First-principles data

Li2Cd5O5 (Amm2), (106) surface; r²SCAN; γ_surf: 0.94 J/m^2
Ni2V4O9 (Cc); r²SCAN+U; formation energy: -2.14 eV per atom
Cu2O4W (P-1, triclinic); AMSET without the carriers' screening of phonons (r²SCAN's bands fitted to HSE06's, with spin-orbit coupling); μe (n = 10¹⁹ cm⁻³, 900 K, AMSET): 0.0 cm²/(V s)
CdMg3Te4 (P-43m, cubic), (100) surface; r²SCAN; γ_surf: 0.52 J/m^2
Cl6MnNb (P-31c, trigonal); r²SCAN+U; shear modulus: 4 GPa; tensile modulus: 11 GPa
CsMgScS3 (Cmcm); r²SCAN; formation energy: -1.85 eV per atom
AgCd2GaS4 (Pmn21); r²SCAN; κph,a (300 K, r2SCAN BTE): 1.99 W/m-K; BTE-calculated b-direction phonon thermal conductivity κph at 300 K in r2SCAN: 1.84 W/m-K; κph ∥ c (300 K, BTE, r2SCAN): 2.11 W/m-K; thermal-conductivity-weighted median phonon mean free path at 300 K from r2SCAN BTE calculations: 82.9 nm; isotropic average of the lattice thermal conductivity tensor at 300 K without isotopic disorder (phonon Boltzmann equation, r2SCAN meta-GGA): 1.99 W/m-K; 4ph scattering rate Γ_4ph normalised by the total rate for heat-carrying modes at 300 K (BTE with r2SCAN force constants): 24.0 %
BaSn3S4 (P21/c), (100) surface; r²SCAN+rVV10; γ_surf: 0.29 J/m^2
CdMg3S4 (P-43m, cubic); derived from AMSET without the carriers' screening of phonons (r²SCAN's bands fitted to HSE06's, with spin-orbit coupling), and from the phonons' Boltzmann equation (r²SCAN); dimensionless figure of merit at 900 K, optimized over hole concentration, with the phonon thermal conductivity scaled from 300 K: 0.212
La2Ni4ZnSi3 (P-4m2); r²SCAN with the coupling to phonons; Sommerfeld constant γ from r2SCAN: 16.70 mJ/(mol K²)
Cu2HgSSe3Sn (Cm, monoclinic); r²SCAN; λ (r2SCAN, 0.05 holes/atom): 0.117; logarithmic average frequency of the Eliashberg function α²F(ω) from r2SCAN with 0.05 doped holes per atom: 9.3 meV; Tc (anisotropic, r2SCAN, 0.05 holes/atom): 0.0 K; superconducting Tc at 0.05 holes/atom (r2SCAN): 0.0 K
Nb4Si5V2 (Ibam, orthorhombic); phonons alone in r²SCAN, at 300 K; r2SCAN electron mean free path at 300 K, including any spin-orbit correction: 2.7 nm; intrinsic (phonon-limited) resistivity ρe-ph at T = 300 K (r²SCAN plus SOC correction, if any): 82.21 μΩ-cm
Lu2MoO6 (C2/c); AMSET without the carriers' screening of phonons (r²SCAN's bands fitted to HSE06's, with spin-orbit coupling); μe (AMSET, 900 K): 0.0 cm²/(V s); peak n-type thermoelectric power factor S²σ at 900 K from AMSET: 0.3 μW/(cm K²); S (AMSET, ne = 10¹⁹ cm⁻³, T = 900 K): -574 uV/K; ZT at optimal n-type doping (T = 900 K, assumed κL): 0.02; AMSET electron mobility along the second-best axis at 900 K: 0.0 cm²/(V s); polar optical phonon scattering rate of electrons in the pure crystal at 900 K: 707.5 per ps
FO3PRb2 (Pnma, orthorhombic); the Bethe-Salpeter equation for an X-ray absorption spectrum (on r²SCAN's bands); BSE-calculated cross-section σ at the first peak of the oxygen K-edge NEXAFS spectrum: 2.45 Mb
O6PbSe2 (P2_1/c, monoclinic); r²SCAN+rVV10; formation energy: -0.88 eV per atom
CuAl2-type BFe2; revTPSS; magnetic moment: 1.27 μB per atom; vs measured: saturation moment per atom = 1.27 μB (extrapolated to 0 K)
Cl5Sb (P6_3/mmc, hexagonal), (10-11) surface; r²SCAN+rVV10; γ_surf: 0.09 J/m^2
CuPt2S4 (Fd-3m); r²SCAN; B0: 111 GPa
Al2CS (I-42d, tetragonal), (112) surface; r²SCAN+rVV10; γ_surf: 1.73 J/m^2
AgO6V2 (P-1, triclinic), (012) surface; r²SCAN; γ_surf: 0.58 J/m^2
CdCu2S2Se2Si (C2, monoclinic); a thermal average over PBEsol's bands (fitted to HSE06's); HSE06 conductivity effective mass of electrons: 0.194 m0
F3GeTl (P1, triclinic); r²SCAN; magnetic moment: 0.00 μB per atom
CNTi4 (P2_1/c, monoclinic); r²SCAN+rVV10; shear modulus: 129 GPa; tensile modulus: 322 GPa
Mg4MnS5 (I-4, tetragonal); r²SCAN+rVV10; volume: 22.3 A^3/atom